compound & system & theory & remark & quadrupole coupling C_Q of ¹¹⁵In [MHz] \\
\hline
am-InGaZnO$_{4}$ & In atom (bonded to 6 O at 2.07 to 2.41 Å), quenched sample no. 1, free of defects & HSE06 on r²SCAN geometries & such values missed their lab check, which had only other elements; a learned potential made the glass & 281 \\